DFT results

r2SCAN molecular dynamics gives the recoil ejection of Br from the surface of initially bare Cu(111), then modified (added Br: 1.5 per nm²) (kick along the outward normal to the Br atom, which has 3 Br-Cu bonds to the surface and is outermost, 0.66 nm² cell at 0 K) (remark: this method missed its lab check on differences between elements' cohesive energies) a threshold recoil energy of 3.37 eV and a ratio of the threshold recoil energy to the frozen-atom removal energy of 1.05.
LAK with a full core hole on r2SCAN geometries gives an O atom (neighbours Ga at 1.86 Å (which has 5 O), Ga at 1.89 Å (4 O), Ga at 1.89 Å (4 O)) in amorphous Ga2O3 (defect-free, quenched sample 3, 1 eV broadening, energy scale calibrated to ZnO's measured peak) (remark: not checked against measurements; a learned potential made the glass) a peak cross-section of the O K-edge absorption (1st of 2 peaks) of 1.16 Mb and a peak cross-section of the O K-edge absorption (2nd of 2 peaks) of 1.51 Mb.
rev-vdW-DF2//r2SCAN+rVV10 gives HNMe2 adsorbed on amorphous HfO2 with 6.7 OH per nm² (molecular adsorbate, areal density 0.84 nm⁻²) (remark: not checked against measurements; one small patch, and a learned potential made the glass) an adsorption energy (negative if bound) of -1.18 eV.
scalar-relativistic Hartree-Fock gives a single gas-phase pair of neutral V and Kr atoms (lowest electronic state found, head-on collision, vs. center-of-mass energy) (remark: not checked against measurements) a distance of closest approach (at 1 eV) of 2.552 Å, a distance of closest approach (at 3 eV) of 2.090 Å, a distance of closest approach (at 10 eV) of 1.725 Å, a distance of closest approach (at 30 eV) of 1.403 Å, a distance of closest approach (at 100 eV) of 1.068 Å and a distance of closest approach (at 300 eV) of 0.812 Å.
HSE gives a gallium–nitrogen divacancy (V_Ga–V_N) in wurtzite GaN [#186] (spin-polarized, total moment 1 μB at charge state +1 and 0 μB at charge state 0) (remark: such values missed their lab check) an emission width at 0 K (electron capture at charge +1) of 0.42 eV.
PBEsol on r2SCAN geometries predicts that an extra Be atom in amorphous Ti42C17N41 (relaxed from the largest voids, mean over sites) (remark: the same calculation in r2SCAN missed its lab check; a learned potential made the glass; other atoms move most in some hops; some hops end in hardly any well; some hops don't start from their lowest state; single hops understate the barrier to diffusion) has a barrier of the easiest single hop of 0.63 eV and a solution energy at the easiest hop's saddle (against bulk Be) of -0.15 eV.
r2SCAN+rVV10 predicts that polar orthorhombic ZrO2 (space group 29) with a cation-site Ge fraction of 6.25% ((001) film, biaxial strain ε = 0%, one quasi-random cation arrangement in a Zr30Ge2O64 cell) has an effective coordination number of Ge of 5.5, a mean bond length of Ge of 1.917 Å, an effective coordination number of Zr of 6.5, a mean bond length of Zr of 2.135 Å, an effective coordination number of O of 3.2 and a mean bond length of O of 2.115 Å.
optB88-vdW//rev-vdW-DF2 predicts that the elementary step cyclo[CCCH2CH2CCCH2CH2]* → cyclo[CCCH2CH2CCCH2CH]* + H* on the Ir(211) surface (remark: not checked against measurements) has a reaction energy (each species adsorbed separately) of -0.40 eV.
RPBE//r2SCAN+rVV10 gives the reaction HBr(g) → Br(surface) + 1/2 H2(g) on initially unpassivated aluminum (111) surface with bromine adsorbed to an areal density of 7.3 atoms/nm² (in-plane supercell area: 0.83 nm2) (remark: r2SCAN+rVV10 missed its lab check; a rebuilt layer, which a real surface needn't reach) a mean reaction energy (from zero up to this coverage) of -0.98 eV.
harmonic transition-state theory on r2SCAN+rVV10//rev-vdW-DF2 gives the reaction Mo(CH2CHCH2)Cp(CO)2* → Mo(CH2CHCH2)(CO)2* + (Cp)* on Mo(110) precovered with 1.7 (Cp) per nm² (1.75 nm² cell) (remark: the same calculation in rev-vdW-DF2 missed its lab check on clean surfaces' barriers; a lower path may have been missed; only an estimate, as no saddle converged; may be too fast, as any rise to the separated fragments isn't counted; DFT didn't follow the whole path) a log10 of the reaction probability per collision from the gas (300 °C, if the layer doesn't block it) of 0.0.
HSE06 on r2SCAN+rVV10 geometries gives layered hexagonal (held flat) Al0.67Sc0.33N with B on 8.33% of the cation sites (clamped to the wurtzite phase's (0001) plane at +2% biaxial strain, one quasi-random Al28Sc16B4N48 cell) (remark: not checked against measurements) a highest filled level relative to the wurtzite film's (aligned at the anions) of 0.60 eV and a lowest empty level relative to the wurtzite film's (aligned at the anions) of -0.24 eV.
LAK on r2SCAN geometries predicts that a Ga atom (neighbours O at 1.84, 1.85, 1.88 and 1.89 Å; nearest metal Ga at 3.06 Å; 2.32 Å from the defect) at interstitial H (charge 0; as H on metal; nearest metals Zn at 2.0 Å, Ga at 2.3 Å, Ga at 2.5 Å, Zn at 2.6 Å and Zn at 2.7 Å) in glassy InGaZnO4 (remark: a learned potential made the glass; the structure isn't a minimum in HSE06; the isotropic part lacks core polarization; this form is never the stable one in HSE06) has an isotropic ⁶⁹Ga hyperfine coupling of -64.3 MHz, a principal ⁶⁹Ga hyperfine value (smallest in size) of -62.5 MHz, a principal ⁶⁹Ga hyperfine value (middle in size) of -64.5 MHz and a principal ⁶⁹Ga hyperfine value (largest in size) of -65.8 MHz.
rev-vdW-DF2 gives the band of the bend of NH bonded to two Si (mixed with the antisymmetric Si-N stretch of NH bonded to two Si; 9 modes per cell) on β-Si3N4(0001) with 6.0 F and 6.0 NH per nm² (slab model with a cell area of 1.5 nm²) (remark: not checked against measurements) an infrared intensity (per cell, field normal to the surface) of 160 km/mol.
HSE06 on r2SCAN geometries gives P42/mnm SnO2 with [S_O] = 1.1×10²¹ cm⁻³ (2.08% of O sites) (periodic array of neutral dopants, at the undoped r2SCAN lattice, site symmetry m, no spin-orbit coupling) (remark: not checked against measurements; another form is close in energy, and other methods may prefer it) a theoretical mean energy of the lowest impurity band in the gap (above the valence band edge) of 0.10 eV, a theoretical bottom of the lowest impurity band in the gap (above the valence band edge) of 0.06 eV, a theoretical top of the lowest impurity band in the gap (above the valence band edge) of 0.17 eV, a filling of the lowest impurity band in the gap of 100 %, a share on S of the lowest impurity band in the gap of 23 % and a share on S's neighbors of the lowest impurity band in the gap of 9 %.
r2SCAN with HSE06 band edges predicts that interstitial Mo (Mo_i) in 4H-SiC (dopant-favourable growth limit, μ_Mo − μ_Mo(elemental) = -0.3 eV) (remark: a lower state may be missing; an unsure finite-size correction; not checked against measurements) has a formation energy with Fermi level at valence band top (charge +4) of 5.49 eV and a formation energy with Fermi level at valence band top (charge +3) of 5.51 eV.
HSE gives Ga substituting for W (Ga_W) in 2H-WS2 (remark: not checked against measurements) a lowest stable charge of -2 e.
harmonic transition-state theory on r2SCAN+rVV10//rev-vdW-DF2 predicts that the TiSi2(131) surface step SiH2Br(ad) → SiH2(ad) + Br(ad) (Strukturbericht C54, Si/Ti-terminated, cell edges a < b < c) (remark: the same calculation in rev-vdW-DF2 missed its lab check on barriers) has a log10 of the forward rate constant in s⁻¹ (200 °C) of 12.3, a log10 of the forward rate constant in s⁻¹ (300 °C) of 12.3, a log10 of the forward rate constant in s⁻¹ (400 °C) of 12.4 and a log10 of the backward rate constant in s⁻¹ (300 °C, per site at unit coverages) of 3.0.
detailed balance with unit sticking on rev-vdW-DF2 gives SiCl2 adsorbed on Si-terminated Mo5Si3(110) (remark: this method missed its lab check on binding energies) a log10 of the desorption rate constant in s⁻¹ (200 °C) of -9.5, a log10 of the desorption rate constant in s⁻¹ (300 °C) of -5.0 and a log10 of the desorption rate constant in s⁻¹ (400 °C) of -1.8.
ωB97M-V//PBE0-D3(BJ) gives the gas-phase reaction [Ag(NEt2)]2 → 2 Ag(NEt2) (remark: not checked against measurements) a dissociation enthalpy at 298 K of 211.6 kJ/mol, a Gibbs energy of reaction at 298 K and 1 bar of 150 kJ/mol, a Gibbs energy of reaction at 500 K and 1 bar of 106 kJ/mol and a Gibbs energy of reaction at 700 K and 1 bar of 63 kJ/mol.
ωB97X-D3(BJ) gives the gas-phase reaction SiCl3(CH2CH2CH3) + Si(NH2)4 → SiCl2(NH2)(CH2CH2CH3) + SiCl(NH2)3 (second reactant: a molecular model of an amino group; surface modeled: silicon nitride) a Si-Cl distance (reacting bond in the first reactant) of 2.04 Å, a Si-Cl Mayer bond order (reacting bond in the first reactant) of 1.20, a Hirshfeld charge on the Si in the first reactant of 0.36 e, a Si-N distance (reacting bond in the second reactant) of 1.72 Å, a Si-N Mayer bond order (reacting bond in the second reactant) of 1.18 and a Hirshfeld charge on the Si in the second reactant of 0.46 e.
HSE06 ΔSCF on r2SCAN+rVV10 geometries predicts that a C atom (in C3H7Cl3MoO; bonded to 3 H and C; one of 2 alike) of the adsorbed product of the step O-MoCl4* + iPrOH → O-MoCl3(OiPr)* + HCl (earlier: MoCl5 binds at O-H and loses Cl as HCl) on α-cristobalite SiO2(101) surface with 4.9 single silanol groups per nm² (areal coverage of 0.61 per square nanometer) (remark: not checked against measurements; the product may have lower forms) has a core-level C 1s binding-energy shift (relative to C bonded to 3 H and C in gaseous iPrOH) of -0.11 eV.
optB88-vdW//rev-vdW-DF2 gives the reaction Al(C2H5)2(acac)* → Al(C2H5)2* + acac* on Al-terminated θ-CuAl2(001) (acac: acetylacetonate) (remark: this method puts whole depositions too far uphill; the surface itself rearranges) a reaction energy (each species adsorbed separately) of 0.59 eV.
ωB97X-D3(BJ) gives the reactant complex of the gas-phase oxidative addition Rh(acac) + SiH2Cl2 → RhH(SiHCl2)(acac) (triplet; acac: acetylacetonate) a Si-H distance (bond that the reaction breaks) of 1.47 Å, a Si-H Mayer bond order (bond that the reaction breaks) of 0.96, a Rh-Si distance (bond that the reaction forms) of 2.31 Å, a Rh-Si Mayer bond order (bond that the reaction forms) of 0.70, a Rh-H distance (bond that the reaction forms) of 3.26 Å and a Rh-H Mayer bond order (bond that the reaction forms) of 0.00.
vdW-DF2 gives trimethyl(pyrrolidino)silane adsorbed on bare Ru(0001) (molecular adsorbate, areal density 0.99 nm⁻²) (remark: the same calculation in r2SCAN+rVV10 missed its lab check) an adsorption energy (negative if bound) of -0.78 eV.
PBE0-D3(BJ)/SMD//B3LYP-D4 with no outer waters predicts that the aqueous conversion of [Hf(H3SiO4)(OH)(H2O)5]²⁺ (distorted pentagonal bipyramidal, singlet, ligand bound by 1 O, protonated at O ×3) to [Hf(H3SiO4)(OH)(H2O)4]²⁺ (octahedral, singlet, ligand bound by 1 O, protonated at O ×3) (balanced by liquid water; ligand, in any protonation state: silicate) (remark: not checked against measurements) has a standard Gibbs energy change at 25 °C of 0.1 kJ/mol.
r²SCAN predicts that an O atom (bonded to 1 In, 1 Ga and 1 Zn; 3.45 Å from the defect) at interstitial H (charge -1; as H on metal; nearest metals Ga at 1.9 Å, In at 2.0 Å, Zn at 2.5 Å, In at 3.0 Å and In at 3.1 Å) in a-In–Ga–Zn–O with cation ratio In:Ga:Zn = 2:1:1 (remark: not checked against measurements; a learned potential made the glass; usually not the lowest form at this charge; without the cell's charged background, about 0.2 eV higher per unit of positive charge; with the core hole its sign may differ) has an initial-state O 1s binding-energy shift (relative to its element's mean in the defect-free film) of -0.37 eV and an initial-state O 1s binding-energy shift (relative to the same atom without the defect) of -0.15 eV.
r2SCAN+rVV10 gives a free-standing (011) film of 8 cation layers cut from polar orthorhombic (Pca21) ZrO2 (polar axis c, with 1 × (O replaced by N on the positive face and H⁺ added on the negative face) per 38 Å² cell) (remark: not checked against measurements; sensitive to the arrangement of H; the k-mesh can miss a band edge) an electron affinity (from the bulk band edge, polarization's positive face) of 1.91 eV and an electron affinity (from the bulk band edge, polarization's negative face) of 1.70 eV.
ωB97M(2)//PBE0-D3(BJ) predicts that the gas-phase reaction Cd(OiPr)2 → Cd(OH)(OiPr) + propene (remark: not checked against measurements) has an activation enthalpy at 298 K (one step) of 250.3 kJ/mol.
r2SCAN+rVV10 gives Sc-doped polar orthorhombic ZrO2 (Pca2₁) with Sc on 6.25% of cation sites and charge-compensating vacancies on 1.56% of O sites (Zr30Sc2O63 SQS (one configuration), (111) film strained biaxially by +3%, collective polarization reversal, o-t-o path) (remark: not checked against measurements; the polar phase is strongly distorted; the tetragonal structure is distorted) an energy of the reversed state relative to the start, with the dopants left in place of 10.1 meV per formula unit, a spontaneous polarization (half the charge switched along c) of 37.8 μC/cm² and a spontaneous polarization (normal to the film) of 21.2 μC/cm².
r²SCAN predicts that Cr at the Cu(111)/α-Al2O3(0001) coincidence interface with O-terminated α-Al2O3 (solute on the most compressed Cu site, one per 0.72 nm², 13:4 cell match, 13.9° rotation, Al2O3 strain -4.2% and -4.2%) (remark: not checked against measurements; an idealized interface, with no sites tried inside the Al2O3; a lower, rearranged form isn't counted; the host has moments that may be an artifact) has a segregation energy from a substitutional site in bulk Cu (negative if bound) of -3.49 eV.
DD-r2SCAN gives an Al-vacancy complex (Al_Si–V_Si) in Si-I (spin-polarized, total moment 2 μB at charge state -1 and 1 μB at charge state -2) (remark: the spin is unsure; it has rearranged away from the named sites; such values missed their lab check) a vertical emission energy if radiative (electron capture at charge -1) of 0.11 eV, a vertical photoionization energy (electron release from charge -2) of 0.30 eV, a vertical emission energy if radiative (hole capture at charge -2) of 0.84 eV and a vertical photoionization energy (hole release from charge -1) of 1.04 eV.
rev-vdW-DF2 gives CFCO(ads) → CF(ads) + CO(ads) on Rh(211) (remark: this method missed its lab check) an activation barrier from the adsorbed reactant of 0.74 eV.